Ir2MgSc (110) surface (Fm-3m) | r²SCAN | work function 4.3 eV